Formula; Symmetry; System; Functional; Remark; Result
rutile titanium dioxide; P42/mnm; ruthenium-for-titanium substitution; HSE06; -; "dNN(Ru–O) at q = -2 2.05 Å; magnitude of the Ru displacement from its lattice site for defect charge -2 0.00 Å"
O diffusion from a deeper to a shallower site at Al/Ir-terminated IrAl(110); -; the most weakly bound atom of an adsorbed layer of 9.8 O atoms/nm² (5 per cell), with the others left on the surface, from its most stable site up to 2.15 Å deep to that on the surface; BEEF-vdW on rescaled rev-vdW-DF2 geometries; "not checked against measurements; the saddle leads to a state with another adatom moved"; overall activation energy (no ZPE) 0.22 eV
Hf0.5Zr0.5O2 in the antipolar orthorhombic phase, space group Pbca (No. 61); -; clamped to the polar phase's (111) plane at +3% biaxial strain, in its own lowest orientation, one quasi-random Hf16Zr16O64 cell; LDA; not checked against measurements; relative energy with respect to the ferroelectric Pca2_1 film -1.3 meV per formula unit
indium gallium zinc oxide; R3m; silver interstitial; DD-RSH-CAM; "a lower state may be missing; a further charge may be stable; this method missed its lab check"; "upper limit of the stable charge-state range 3 e; lowest stable defect charge state 0.00 e"
zinc-blende GaP; F-43m; interstitial Ga, charge +1, atom: Ga with 4 P at 2.30 to 2.46 Å and 1 Ga at 2.57 Å, bonded to the defect's own Ga; PBEsol ΔSCF on r2SCAN geometries; such values missed their lab check, which had only other elements; binding-energy shift of the Ga 2p photoemission peak from its position in the defect-free material 0.43 eV
gaseous AlOBr; -; name: bromooxoaluminium; CCSD(T)//ωB97X-D3(BJ); not checked against measurements; "first vertical ionization energy 10.16 eV; AIE 9.88 eV; vertical electron affinity EA_v 0.96 eV; adiabatic electron affinity (EA_a) 1.72 eV; anion VDE 2.48 eV"
Si(100)-(2×1), with one F on each dimer atom; -; etch step (*Si)2(*SiF)SiF → the surface without it + SiF2(g) (SiF2 leaving, with its neighbour's F), 1.18 nm² cell; rev-vdW-DF2//r2SCAN+rVV10; "r2SCAN+rVV10 missed its lab check on barriers; for the first to leave a perfect terrace; the products lie above the transition state; the saddle covers only part of the step"; activation energy Ea 1.83 eV
monoclinic hafnium oxide; -; gold interstitial, charge 0, spin 1/2, about C1 symmetry, nucleus: Hf with 7 O at 2.03 to 2.29 Å, 4.39 Å from the atom with the most spin; r2SCAN on HSE06 geometries; this charge is never the stable one; spin density integrated over the atom's Voronoi cell 0.013 electrons
PH3 on clean NiAl(110); -; coverage 1.08 per nm², intact; RPBE; the same calculation in r2SCAN+rVV10 missed its lab check; E_slab+ads − E_slab − E_ads,free -0.50 eV
gas-phase adduct of Pt(CH3)2(CO) with NH3 preceding oxidative addition to form PtH(CH3)2(NH2)(CO); -; singlet; PW6B95-D3(BJ)//ωB97X-D3(BJ); not checked against measurements; enthalpy relative to the separated reactants at 298 K -101.3 kJ/mol
reaction POCl(g) + e⁻ → PCl(g) + O⁻(g); -; -; PBE0-D3(BJ)//ωB97X-D3(BJ); not checked against measurements; thermodynamic energy threshold E_thr at 0 K 4.90 eV
gas-phase reaction PH3 + HF → PH2F + H2; -; -; CCSD(T)//PBE0-D3(BJ); -; ΔrH(298 K) 15.7 kJ/mol
amorphous Ga-Zn oxide (Ga:Zn = 1:1); -; "Zn atom (bonded to 4 O; 2.67 Å from the defect) at interstitial H (charge -1; as a hydroxyl; nearest metals Ga at 2.4 Å, Zn at 2.4 Å, Zn at 2.7 Å, Zn at 3.1 Å and Zn at 3.2 Å)"; HSE06 on r2SCAN geometries; "such values missed their lab check; a learned potential made the glass; metals trap two of the electrons, and in HSE06 such forms are almost never as stable as charge +1; includes a lasting rearrangement of the glass"; ⁶⁷Zn quadrupole coupling constant (C_Q) -24.4 MHz
wurtzite zinc oxide; -; palladium-for-zinc substitution, net spin 3 μB at charge +1 and 2 μB at charge 0; r2SCAN; such values missed their lab check; "structural relaxation energy of the q = +1 state from the atomic positions of the q = 0 state 0.59 eV; mean number of phonons emitted (Huang–Rhys factor) on relaxing in charge state +1 from the charge 0 geometry 25; effective phonon energy ħΩ in charge state +1, along the +1/0 configuration coordinate 17 meV; structural relaxation energy of the q = 0 state from the atomic positions of the q = +1 state 0.66 eV; mean number of phonons emitted (Huang–Rhys factor) on relaxing in charge state 0 from the charge +1 geometry 26; effective phonon energy ħΩ in charge state 0, along the +1/0 configuration coordinate 19 meV"
adsorbate-free Ru(0001); -; C atom (bonded to N and 2 C) of intact adsorbed aniline, coverage 0.99 per nm²; r2SCAN on r2SCAN+rVV10 geometries; -; "net Bader charge of the carbon atom in the ground state 0.21 e; q_Bader(C) with the core hole (hole charge included) -0.82 e; screening electrons gained by the adsorbate with the core hole (Bader count, which overstates charge transfer) 0.90"
Ir; Fm-3m; I on Ir's site; RPBE + defect scattering theory; -; Δρ0/c in the dilute limit 5.55 μΩ cm per at.%